formula & symmetry & system & method & remark & result \\
\hline
ZnV$_{2}$N & P6$_{3}$/mmc & neutral vacant vanadium site, 32-atom supercell & DFT-r2SCAN & - & density of states within about 0.4 eV of the Fermi energy 0.634 states/eV per atom \\
Ba3Sc2TaO9 & P-3m1 & neutral Ta interstitial, 30-atom cell & DFT-PBEsol & - & density of states within about 0.4 eV of the Fermi energy 0.135 states/eV per atom \\
CoTi$_{3}$Zr$_{3}$Se$_{2}$ & P$\bar{6}$2m & Cl replacing Se, Cl doping level: 16.7% & DFT-PBEsol & - & density of states within about 0.4 eV of the Fermi energy 0.822 states/eV per atom \\
TiHf$_{5}$N$_{6}$ & R32 & Pb replacing Hf (site 1 of 2), 1 in every 20 substituted & DFT-HSE06 & - & density of states within about 0.4 eV of the Fermi energy 0.210 states/eV per atom \\
Mg9In2Sn & P4/mmm & neutral Mg vacancy (site 4 of 4), 24-atom cell & DFT-PBEsol & - & density of states within about 0.4 eV of the Fermi energy 0.416 states/eV per atom \\
Al$_{2}$Cu$_{3}$Y & Cmmm & Lu replacing Y, 1 in every 6 substituted & N12 & - & density of states within about 0.4 eV of the Fermi energy 0.396 states/eV per atom \\
D024 TiPt3 & P63/mmc & - & vdW-DF3-opt1 & - & density of states within about 0.4 eV of the Fermi energy 0.567 states/eV per atom \\
CuCa$_{4}$ & P$\bar{1}$ & - & vdW-DF3-opt2 & - & density of states within about 0.4 eV of the Fermi energy 1.012 states/eV per atom \\
GaIrY & Pnma & Ti replacing Y, 1 in every 8 substituted & DFT-r2SCAN & - & density of states within about 0.4 eV of the Fermi energy 0.533 states/eV per atom \\
Bi$_{3}$Se$_{4}$ & R$\bar{3}$m & Ca replacing Bi (site 2 of 2), 1 in every 12 substituted & r2SCAN+D3(BJ) & - & density of states within about 0.4 eV of the Fermi energy 0.302 states/eV per atom \\
Au$_{4}$NpLaGe$_{4}$ & Cmmm & - & PBEsol+SOC & - & density of states within about 0.4 eV of the Fermi energy 0.971 states/eV per atom \\
FeCoAs & P31m & Ir substituting for Co, 1 in 9 & DFT-PBEsol & - & density of states within about 0.4 eV of the Fermi energy 0.806 states/eV per atom; electron spin polarization in an energy window around E$_{F}$ -59.25 %; net spin magnetic moment per cell 19.4 μB; highest spin magnetic moment among all atomic sites 2.156 μB \\
Y$_{3}$Te$_{2}$S$_{2}$ & P$\bar{1}$ & neutral vacant Y site (next to 3 S and 3 Te), 35-atom supercell & DFT (LDA) & - & density of states within about 0.4 eV of the Fermi energy 0.188 states/eV per atom \\
SnZr$_{2}$Ge & Pmc2$_{1}$ & - & MS0 & - & density of states within about 0.4 eV of the Fermi energy 0.347 states/eV per atom \\
MnPtNi2 & P4/mmm & neutral Mn-on-Pt antisite, 32-atom cell & DFT-PBEsol & - & density of states within about 0.4 eV of the Fermi energy 1.101 states/eV per atom; electron spin polarization in an energy window around E$_{F}$ 23.71 %; net spin magnetic moment per cell 39.66 μB; highest spin magnetic moment among all atomic sites 3.303 μB \\
A15 Mo$_{3}$Si & - & W replacing Mo, 1 in every 24 substituted & DFT-r2SCAN & - & density of states within about 0.4 eV of the Fermi energy 0.461 states/eV per atom \\
HfTi3Ge2 & Fmm2 & - & DFT-PBEsol & doubtful: it relaxed to a cell whose proportions differ from the given one's by over 8% & density of states within about 0.4 eV of the Fermi energy 0.900 states/eV per atom \\
Ta5Al6 & Cmmm & - & DFT-r2SCAN & - & density of states within about 0.4 eV of the Fermi energy 0.478 states/eV per atom \\
RhSrGeSi$_{2}$ & I4mm & - & AM05 & - & density of states within about 0.4 eV of the Fermi energy 0.378 states/eV per atom \\
V$_{3}$WTa$_{2}$C$_{6}$ & P$\bar{1}$ & - & DFT-HSE06 & - & density of states within about 0.4 eV of the Fermi energy 0.347 states/eV per atom \\
Al$_{3}$ZnCu$_{4}$ & Pmma & Sn replacing Al (site 1 of 3), 1 in every 12 substituted & HSE03 & - & density of states within about 0.4 eV of the Fermi energy 0.190 states/eV per atom \\
Zn$_{2}$AgHf$_{2}$ & P4/mbm & - & DFT (LDA) & - & density of states within about 0.4 eV of the Fermi energy 0.651 states/eV per atom \\
Mn5Si3-type Y$_{5}$Si$_{3}$ & - & Ni replacing Si, 1 in every 12 substituted & DFT (LDA) & - & density of states within about 0.4 eV of the Fermi energy 0.767 states/eV per atom \\
TiRhPtAu & I-4m2 & Li substituting for Au, 1 in 8 & DFT-HSE06 & - & density of states within about 0.4 eV of the Fermi energy 0.360 states/eV per atom \\
RuPt2CuAl8 & P422 & neutral Ru-on-Pt antisite (next to 8 Al and 2 Cu), 24-atom cell & DFT (LDA) & - & density of states within about 0.4 eV of the Fermi energy 0.426 states/eV per atom \\
Sn$_{6}$Au$_{2}$NiPd$_{6}$ & P3m1 & In replacing Sn (site 4 of 6), 1 in every 18 substituted & DFT (LDA) & - & density of states within about 0.4 eV of the Fermi energy 0.424 states/eV per atom \\
ScV4Al8 & I4/mmm & neutral Sc-on-V antisite, 26-atom cell & mTASK & doubtful: the cells may be in different spin or electronic states, so their differences needn't come from the stated change & density of states within about 0.4 eV of the Fermi energy 0.453 states/eV per atom \\
L12 SnNi$_{3}$ & Pm$\bar{3}$m & - & optB86b-vdW & - & density of states within about 0.4 eV of the Fermi energy 0.857 states/eV per atom \\
Bi$_{4}$InSe$_{7}$ & P$\bar{3}$m1 & - & DFT (LDA) & - & density of states within about 0.4 eV of the Fermi energy 0.240 states/eV per atom \\
InCoF6 & R-3 & - & DFT-PBEsol & - & density of states within about 0.4 eV of the Fermi energy 0.485 states/eV per atom; electron spin polarization in an energy window around E$_{F}$ -96.50 %; highest spin magnetic moment among all atomic sites 3.086 μB \\
Si27PC4 & P1 & close pair & DFT-r2SCAN & - & density of states within about 0.4 eV of the Fermi energy 0.132 states/eV per atom; pair binding energy (negative = bound) 0.746 eV \\
6R-TaS2 & R3m & Er substituting for Ta (site 1 of 2), 1 in 8 & rVV10 & - & density of states within about 0.4 eV of the Fermi energy 0.599 states/eV per atom; electron spin polarization in an energy window around E$_{F}$ -23.13 % \\